Calculated properties

Calculations on O_i near the SiO2/Si0.5Ge0.5(001) interface, Si0.5Ge0.5 coherently strained to Si (d = 0.8 Å from interface 2 into Si0.5Ge0.5, q = 0: 2 Si neighbours, q = -2: 2 Si neighbours) with TASK (remark: one site in one model; one charge is only metastable; its rebonding leaves an atom further out short of a bond; not converged with the cell's size; its depth differs with its charge; the same calculation in HSE06 missed its lab check) yield a 0/-1 CTL relative to the Si0.5Ge0.5 VBM of 2.52 eV and a 0/-2 CTL relative to the Si0.5Ge0.5 VBM of 1.63 eV.